Calculated properties

Task: estimate the DFT (r2SCAN) result for LaLuNi₂Si₄ (Amm2).
Answer: mean Bader basin volume V_Bader of La 19.9 Å^3, mean Bader basin volume V_Bader of Lu 14.7 Å^3, mean Bader basin volume V_Bader of Ni 14.8 Å^3 and mean Bader basin volume V_Bader of Si 17.4 Å^3

Task: estimate the DFT (r2SCAN) result for Pr₃Si₂S₈I (C2/c).
Answer: mean Bader basin volume V_Bader of Pr 19.9 Å^3, mean Bader basin volume V_Bader of Si 5.3 Å^3, mean Bader basin volume V_Bader of S 28.3 Å^3 and mean Bader basin volume V_Bader of I 46.2 Å^3

Task: estimate the r²SCAN+U result for BaSr₂Mn₂Si₄O₁₄ (C2).
Answer: mean Bader basin volume V_Bader of Ba 23.7 Å^3, mean Bader basin volume V_Bader of Sr 16.6 Å^3, mean Bader basin volume V_Bader of Mn 8.1 Å^3, mean Bader basin volume V_Bader of Si 2.8 Å^3 and mean Bader basin volume V_Bader of O 15.0 Å^3

Task: estimate the DFT (r2SCAN) result for CuGa₈ (I4/mmm).
Answer: mean Bader basin volume V_Bader of Cu 14.3 Å^3 and mean Bader basin volume V_Bader of Ga 17.0 Å^3

Q: What does r²SCAN+rVV10 give for NaAg₂Bi₃Se₆ (C2/m)?
A: The mean Bader basin volume V_Bader of Na is 9.1 Å^3, the mean Bader basin volume V_Bader of Ag is 20.0 Å^3, the mean Bader basin volume V_Bader of Bi is 23.5 Å^3 and the mean Bader basin volume V_Bader of Se is 30.0 Å^3.

Task: estimate the DFT (r2SCAN) result for BaCo₂P₂ (I4/mmm).
Answer: mean Bader basin volume V_Bader of Ba 24.9 Å^3, mean Bader basin volume V_Bader of Co 11.9 Å^3 and mean Bader basin volume V_Bader of P 20.3 Å^3

Task: estimate the DFT (r2SCAN) result for Zr5Ga4 (P63/mcm).
Answer: mean Bader basin volume V_Bader of Zr 16.8 Å^3 and mean Bader basin volume V_Bader of Ga 22.7 Å^3

Q: What does DFT (r2SCAN) give for HgZnF6 (P-1)?
A: The mean Bader basin volume V_Bader of Hg is 14.7 Å^3, the mean Bader basin volume V_Bader of Zn is 8.0 Å^3 and the mean Bader basin volume V_Bader of F is 15.1 Å^3.

Task: estimate the DFT (r2SCAN) result for Ti₃Pd₂Cu₂As₄ (Pm).
Answer: mean Bader basin volume V_Bader of Ti 10.7 Å^3, mean Bader basin volume V_Bader of Pd 17.9 Å^3, mean Bader basin volume V_Bader of Cu 12.8 Å^3 and mean Bader basin volume V_Bader of As 21.1 Å^3

Q: What does r²SCAN+rVV10 give for NbRuTe₂ (P2₁/c)?
A: The mean Bader basin volume V_Bader of Ru is 17.3 Å^3, the mean Bader basin volume V_Bader of Nb is 14.6 Å^3 and the mean Bader basin volume V_Bader of Te is 31.9 Å^3.

Q: What does DFT (r2SCAN) give for Pt2GaSb (P-6m2)?
A: The mean Bader basin volume V_Bader of Pt is 21.3 Å^3, the mean Bader basin volume V_Bader of Ga is 13.7 Å^3 and the mean Bader basin volume V_Bader of Sb is 19.1 Å^3.

Q: What does DFT (r2SCAN) give for PdCuAu4 (C2/m)?
A: The mean Bader basin volume V_Bader of Pd is 15.7 Å^3, the mean Bader basin volume V_Bader of Cu is 11.7 Å^3 and the mean Bader basin volume V_Bader of Au is 17.6 Å^3.

Q: What does r²SCAN+rVV10 give for C₂₀H₂₄Cl₄N₂O₄Pd (P1̄)?
A: The mean Bader basin volume V_Bader of N is 12.6 Å^3, the mean Bader basin volume V_Bader of H is 4.8 Å^3, the mean Bader basin volume V_Bader of Pd is 21.8 Å^3, the mean Bader basin volume V_Bader of C is 9.6 Å^3, the mean Bader basin volume V_Bader of O is 17.2 Å^3 and the mean Bader basin volume V_Bader of Cl is 30.3 Å^3.

Task: estimate the r²SCAN+rVV10 result for Tl2SeBr2Cl4 (I4/m).
Answer: mean Bader basin volume V_Bader of Tl 30.1 Å^3, mean Bader basin volume V_Bader of Se 13.9 Å^3, mean Bader basin volume V_Bader of Br 31.4 Å^3 and mean Bader basin volume V_Bader of Cl 27.6 Å^3

Task: estimate the DFT (r2SCAN) result for La2NiAuC (P4/mmm).
Answer: mean Bader basin volume V_Bader of La 21.9 Å^3, mean Bader basin volume V_Bader of Ni 17.2 Å^3, mean Bader basin volume V_Bader of Au 31.0 Å^3 and mean Bader basin volume V_Bader of C 13.7 Å^3

Task: estimate the DFT (r2SCAN) result for Ca₆Mg₃In (P2₁/m).
Answer: mean Bader basin volume V_Bader of Ca 19.1 Å^3, mean Bader basin volume V_Bader of Mg 50.2 Å^3 and mean Bader basin volume V_Bader of In 60.1 Å^3

Q: What does DFT (r2SCAN) give for YIr₃Al₂ (P6/mmm)?
A: The mean Bader basin volume V_Bader of Y is 15.2 Å^3, the mean Bader basin volume V_Bader of Ir is 25.1 Å^3 and the mean Bader basin volume V_Bader of Al is 5.3 Å^3.

Q: What does r²SCAN+rVV10 give for RbCaScCl₆ (P3̄1c)?
A: The mean Bader basin volume V_Bader of Rb is 29.0 Å^3, the mean Bader basin volume V_Bader of Ca is 13.1 Å^3, the mean Bader basin volume V_Bader of Sc is 9.6 Å^3 and the mean Bader basin volume V_Bader of Cl is 35.3 Å^3.

Task: estimate the DFT (r2SCAN) result for FeRhIr₄ (Pmmm).
Answer: mean Bader basin volume V_Bader of Fe 9.5 Å^3, mean Bader basin volume V_Bader of Rh 13.0 Å^3 and mean Bader basin volume V_Bader of Ir 15.1 Å^3

Q: What does DFT (r2SCAN) give for Sr2CuGe (P21/m)?
A: The mean Bader basin volume V_Bader of Sr is 23.4 Å^3, the mean Bader basin volume V_Bader of Cu is 30.9 Å^3 and the mean Bader basin volume V_Bader of Ge is 39.1 Å^3.

Q: What does r²SCAN+rVV10 give for C₁₄H₁₀FNO₂ (P1̄)?
A: The mean Bader basin volume V_Bader of C is 9.8 Å^3, the mean Bader basin volume V_Bader of H is 5.9 Å^3, the mean Bader basin volume V_Bader of O is 15.9 Å^3, the mean Bader basin volume V_Bader of N is 13.1 Å^3 and the mean Bader basin volume V_Bader of F is 14.1 Å^3.

Task: estimate the DFT (r2SCAN) result for K₃Ag (Fm3̄m).
Answer: mean Bader basin volume V_Bader of K 32.0 Å^3 and mean Bader basin volume V_Bader of Ag 81.6 Å^3

Task: estimate the r²SCAN+rVV10 result for C₂₀H₂₈N₄NiO₁₄ (P1̄).
Answer: mean Bader basin volume V_Bader of N 15.6 Å^3, mean Bader basin volume V_Bader of H 3.4 Å^3, mean Bader basin volume V_Bader of Ni 8.9 Å^3, mean Bader basin volume V_Bader of C 8.8 Å^3 and mean Bader basin volume V_Bader of O 16.4 Å^3

Q: What does r²SCAN+rVV10 give for TlAgScCl6 (C2)?
A: The mean Bader basin volume V_Bader of Tl is 31.1 Å^3, the mean Bader basin volume V_Bader of Ag is 17.1 Å^3, the mean Bader basin volume V_Bader of Sc is 9.7 Å^3 and the mean Bader basin volume V_Bader of Cl is 31.6 Å^3.

Q: What does DFT (r2SCAN) give for Y2MnRuSi2 (P-4m2)?
A: The mean Bader basin volume V_Bader of Y is 17.2 Å^3, the mean Bader basin volume V_Bader of Mn is 12.4 Å^3, the mean Bader basin volume V_Bader of Ru is 19.6 Å^3 and the mean Bader basin volume V_Bader of Si is 23.6 Å^3.

Q: What does DFT (r2SCAN) give for K₃Ho(PO₄)₂ (P2₁/m)?
A: The mean Bader basin volume V_Bader of K is 17.8 Å^3, the mean Bader basin volume V_Bader of Ho is 12.9 Å^3, the mean Bader basin volume V_Bader of P is 2.7 Å^3 and the mean Bader basin volume V_Bader of O is 15.1 Å^3.

Q: What does r²SCAN+U give for CuFe5O8 (F-43m)?
A: The mean Bader basin volume V_Bader of Cu is 11.9 Å^3, the mean Bader basin volume V_Bader of Fe is 8.0 Å^3 and the mean Bader basin volume V_Bader of O is 12.2 Å^3.

Q: What does DFT (r2SCAN) give for Mg3Rh4Ga (R-3m)?
A: The mean Bader basin volume V_Bader of Mg is 5.0 Å^3, the mean Bader basin volume V_Bader of Rh is 21.8 Å^3 and the mean Bader basin volume V_Bader of Ga is 12.1 Å^3.

Task: estimate the DFT (r2SCAN) result for TaMnRhGa (F4̄3m).
Answer: mean Bader basin volume V_Bader of Ta 13.2 Å^3, mean Bader basin volume V_Bader of Mn 12.4 Å^3, mean Bader basin volume V_Bader of Rh 17.6 Å^3 and mean Bader basin volume V_Bader of Ga 12.3 Å^3

Q: What does r²SCAN+rVV10 give for CsRb₂HfBr₈ (P2/m)?
A: The mean Bader basin volume V_Bader of Cs is 40.9 Å^3, the mean Bader basin volume V_Bader of Rb is 26.3 Å^3, the mean Bader basin volume V_Bader of Hf is 12.4 Å^3 and the mean Bader basin volume V_Bader of Br is 37.8 Å^3.

Task: estimate the r²SCAN+rVV10 result for KAuPuSe₃ (Cmcm).
Answer: mean Bader basin volume V_Bader of K 21.0 Å^3, mean Bader basin volume V_Bader of Au 23.8 Å^3, mean Bader basin volume V_Bader of Pu 19.6 Å^3 and mean Bader basin volume V_Bader of Se 31.9 Å^3

Task: estimate the DFT (r2SCAN) result for Y12Ru3In2 (I4/mmm).
Answer: mean Bader basin volume V_Bader of Y 21.5 Å^3, mean Bader basin volume V_Bader of Ru 38.2 Å^3 and mean Bader basin volume V_Bader of In 47.6 Å^3